When Sn3PbO6 (R3, No. 146) is calculated with DFT-PBEsol, the formation energy from the elements is -1.3 eV per atom.